{"formula": "2-atom Pt nanocluster on Mo(110) with O occupying threefold hollows in a (2×1) superstructure at 50% of a monolayer", "case": "lowest form found, including any reaction with the surface", "xc": "r2SCAN+rVV10", "remark": "may include a change of the surface itself; it reacts with the surface, and a lower structure may well be missing", "closest Pt···Pt contact within the cluster [Å]": 2.79, "shortest interatomic distance to Mo in the surface [Å]": 2.50, "overall charge state of the cluster from Bader charge analysis [e]": -1.20, "Hirshfeld-partitioned net spin moment on the supported cluster [Bohr magnetons]": 0.0, "cluster–substrate binding energy excluding the relaxation of the detached cluster (positive = bound) [eV]": 9.36}